DFT results

With DFT (PBE), we obtain for monoclinic Fe₃Rh₃AsP₂ (Pm) (ε = +2.25% along [010], all other strain components zero) a ⟨dNN⟩ of 2.348 angstrom, a minimum distance from As to its nearest neighbors of 2.324 angstrom and a maximum distance from As to its first-shell neighbors of 2.590 angstrom.